Calculated properties

Calculations on the (201) surface plane of potassium hexabromoselenate(IV) (K2SeBr6) (P4/mnc) (terminated by half a plane of Br over half a plane of Br, half a plane of K2Br2, half a plane of Br, Se, half a plane of Br and K2Br2) with r2SCAN+rVV10 yield a theoretical E_gap at the surface of 2.00 eV.
Calculations on the (211) surface of PbSe (Pm-3m) (ending in PbSe over PbSe) with r2SCAN+rVV10 yield a workfunction of 5.10 eV.
With r2SCAN+rVV10, we obtain for sulphotsumoite (Bi3Te2S) a volume of 32.4 Å3/atom.
With RPA+ on HSE06's orbitals, we obtain for gold hopping between interstitial positions in zircon-type hafnium(IV) silicate (+1 charge state) (remark: this method missed its lab check) a migration energy barrier in the [0 0 1] direction of 0.12 eV.